[DFT-LDA] RuIr3O8 (Cmmm), Sb substituting for Ir (site 2 of 2), 1 in 6: substitution energy = -0.09 eV
[DFT-LDA] AlBN2 (No. 115), In at the Al position, 1 in 8 (remark: doubtful: it includes the strain energy of another functional's geometry): substitution energy = 4.51 eV